Calculated properties

crystal & case & theory & remark & result \\
\hline
SiH2(NMe2)2 adsorbed on bare Cu(111) & coverage 1.14 per nm², intact & rev-vdW-DF2 & - & shortest bond from adsorbate Si to surface Cu 2.38 Å \\
trisilylamine adsorbed on bare Cu2O(111) & coverage 0.81 per nm², intact & r2SCAN+rVV10 & partly dissociated, with a bond stretched by over 18%; the surface is metastable, as it has a lower form; at best metastable, as a reacted form is lower in r2SCAN+rVV10 & shortest bond from adsorbate Si to surface Cu 2.74 Å; shortest bond from adsorbate Si to surface O 1.70 Å; shortest bond from adsorbate H to surface Cu 1.57 Å; maximum change in Si–H bond length upon adsorption 0.296 Å; maximum change in Si–N bond length upon adsorption 0.024 Å \\